Computed values

DFT-HSE06 gives Co6Pd2FeNi (space group Amm2) (remark: doubtful: it includes the strain energy of another functional's geometry) an energy of mixing from Co3PdNi and Co3PdFe in the Cmcm structure of -0.434 meV/atom.